Q: What does PBEsol on r2SCAN+rVV10 geometries give for an isolated slab with 6 metal-atom layers built from bulk P42/nmc HfO2 in the (001) orientation (Miller indices refer to a 3.6 × 3.6 × 5.2 Å cell, 2×1 supercell, clean surfaces) (remark: not checked against measurements)?
A: The total energy of the corresponding bulk phase relative to the bulk m-phase (P21/c) is 134.8 meV per cation.

Q: What does LDA on r2SCAN+rVV10 geometries give for a free-standing Hf0.5Zr0.5O2 slab (parent phase: polar orthorhombic Pca21, orientation: (001), cation layers: 4) (polar c axis, alternating Hf and Zr planes, 2 H2O adsorbed on each surface per 26 Å² cell, surfaces labeled by the as-cut polarization) (remark: not checked against measurements)?
A: The total energy of the corresponding bulk phase relative to the bulk m-phase (P21/c) is 43.9 meV per cation.

Task: estimate the PBEsol on r2SCAN+rVV10 geometries result for a free-standing (100) film of 6 cation layers cut from tetragonal (P42/nmc) ZrO2 (indexed on a 3.6 × 3.6 × 5.2 Å cell, bare) (remark: not checked against measurements).
Answer: total energy of the corresponding bulk phase relative to the bulk m-phase (P21/c) 78.7 meV per cation